Formula & Symmetry & System & Functional & Lowest optical phonon at the zone centre (negative if imaginary) [cm⁻¹] \\
\hline
IrNiCu & I4mm & at 7.5 GPa & DFT (PBEsol) & 153.0 \\
orthorhombic CrB & - & +2.4% shear strain between [100] and [010] & r2SCAN meta-GGA & 286.8 \\
MgCdSn$_2$As$_4$ & I$\bar{4}$ & - & r2SCAN meta-GGA & 54.44 \\
CdPb$_2$Sn$_2$Te$_5$ & Imm2 & on the lattice of MgPb2Sn2Te5 & SevenNet-l3i5 (machine-learned potential) & -31.58 \\